Hf3TiNbN5 (R3m, No. 160), point defect V_{Nb}[0], cell size N_atoms = 40 by r2SCAN => density of states within about 0.4 eV of the Fermi energy 0.330 states/eV per atom
TiTaSi (P31m, No. 157) by r2SCAN => density of states within about 0.4 eV of the Fermi energy 0.759 states/eV per atom